First-principles data

## In6S2Se2Te5 [C2/m]
r2SCAN+D3(BJ) results
ρ_calc: 6.003 g/cm3
average nearest-neighbor distance: 2.714 Å
unit cell dimension a: 21.44 Å
cell parameter along the b axis: 4.079 Å
lattice parameter c: 10.10 Å
β (conventional cell): 103.9 deg